Computed values

rhombohedral Rb3BiS4 (R3c) by DFT (r2SCAN) -> volumetric mass density 3.68 g/cc, E_coh 2.97 eV/atom
orthorhombic thallium calcium bromide (Cmcm) by r2SCAN, of the electrons alone, at long wavelengths -> optical index n 1.919, double refraction 0.006
orthorhombic TiCoH3 (Cmcm) by DFT (r2SCAN) -> ΔEf -0.3 eV/atom
Tc2O5F4 (P-1) by r2SCAN+rVV10 -> volumetric mass density 4.11 g/cc, E_coh 4.59 eV/atom
tetragonal Mg2Pt3ZnSn3 (I-4m2) by r2SCAN+rVV10, for the best-conducting or the mean polarisation -> lowest plasmon energy ħω_p (highest-conductivity or averaged polarization) 15.01 eV
wolframite indium orthotantalate (P2/c) by DFT (r2SCAN) -> ΔEf -2.6 eV/atom
RbInSi2S6 (P1) by r2SCAN+rVV10 -> total magnetic moment per atom 0.0 μB/atom
CsW3O9 (P6/mmm) by r2SCAN+rVV10 -> spin polarization P of the electric current (P < 0 for minority spin) 0.0 %, root-mean-square Fermi speed ⟨v_F²⟩^(1/2) 8.04 10⁵ m/s, lowest intraband plasma frequency over all polarization directions 2.83 eV, ρλ 31.6 10⁻¹⁶ Ω m², (ρλ)_min (best transport axis) 18.4 10⁻¹⁶ Ω m², highest ρλ among the transport axes 49.2 10⁻¹⁶ Ω m²
hexagonal NaGaOSe (P63/m) by DFT (r2SCAN) -> total magnetic moment per atom 0.0 μB/atom
orthorhombic BaGaH5 (Pmn21) by DFT (r2SCAN) -> volumetric mass density 3.59 g/cc, decomposition energy ΔEd (compound minus competing phases) -4 meV/atom, E_coh 2.70 eV/atom
orthorhombic LaBi3S6 (Pmc21) by r2SCAN+rVV10 -> static dielectric constant ε0 59
tetragonal Li4H3 (P4/mmm) by rev-vdW-DF2 -> volumetric mass density 0.77 g/cc, decomposition energy ΔEd (compound minus competing phases) 72 meV/atom, D(EF) 0.19 per eV per atom
tetragonal Cu2FeGaTe4 (P-4m2) by r2SCAN+rVV10 -> largest atomic magnetic moment 3.27 Bohr magnetons, saturation magnetisation μ_0M_s 0.00 T, energy by which FM order is favored over the best competing order -320.7 meV per magnetic atom
cubic UTc3C (Pm-3m) by DFT (r2SCAN) (remark: the magnetic order is undecided) -> total magnetic moment per atom 0.0 μB/atom
tetragonal ZrNi2P2 (I4/mmm) by DFT (r2SCAN) -> ΔEf -0.9 eV/atom
TiWC2 (P63/mmc) by DFT (r2SCAN) -> volumetric mass density 10.08 g/cc, E_coh 7.35 eV/atom, D(EF) 0.09 per eV per atom
rhombohedral MgTi2B2O2 (R-3m) by DFT (r2SCAN) -> volumetric mass density 4.53 g/cc, decomposition energy ΔEd (compound minus competing phases) 46 meV/atom, E_coh 6.25 eV/atom, D(EF) 0.23 per eV per atom
tetragonal MgIr2B2 (P4/nmm) by time-dependent LDA -> energy loss at the strongest EEL peak by time-dependent density functional theory 24.7 eV
tetragonal TiSiAs (P4/nmm) by phonons alone in PBEsol, at 300 K -> electron λ_mfp(300 K) 8.4 nm
Ta2CS (P63/mmc) by DFT (r2SCAN) -> volumetric mass density 12.35 g/cc, decomposition energy ΔEd (compound minus competing phases) 120 meV/atom, E_coh 7.43 eV/atom, D(EF) 0.40 per eV per atom
hexagonal SrCuSi (P-6m2) by DFT (r2SCAN) -> ΔEf -0.4 eV/atom
Li4Ag2Te3 (P-3m1) by DFT (PBEsol) -> theoretical Eg 1.4 eV
trigonal actinium sesquioxide (P-3m1) by r2SCAN+rVV10 -> lowest optic-mode frequency ω_opt,min 81 cm⁻¹, highest Γ-point phonon frequency including LO–TO splitting 526 cm⁻¹, total width of the hyperbolic bands 142 cm⁻¹, lowest polar phonon frequency 187 cm⁻¹
orthorhombic ScNbB4 (Immm) by DFT (r2SCAN) -> volumetric mass density 5.30 g/cc, decomposition energy ΔEd (compound minus competing phases) -27 meV/atom, E_coh 6.83 eV/atom, D(EF) 0.13 per eV per atom
orthorhombic niobium dioxychloride (Pnma) by r2SCAN+rVV10 -> total magnetic moment per atom 0.0 μB/atom
monoclinic Rb2(N3)Cl (C2/m) by r2SCAN+rVV10 -> volumetric mass density 2.66 g/cc, E_coh 3.78 eV/atom
monoclinic SrCaIBr3 (P21) by DFT (r2SCAN) -> ε∞ 3.45
orthorhombic LuIn2 (Cmmm) by DFT (r2SCAN) -> ΔEf -0.5 eV/atom
orthorhombic BaCdS2 (Cmcm) by DFT (r2SCAN) -> ΔEf -1.6 eV/atom
orthorhombic nickel digermanide (Cmce) by DFT (r2SCAN) -> total magnetic moment per atom 0.0 μB/atom
rhombohedral Sc3B2NS (R3m) by DFT (r2SCAN) -> atomic volume 12 Å³/atom
elpasolite Cs2KLuF6 by r2SCAN+rVV10 -> ΔEf -3.6 eV/atom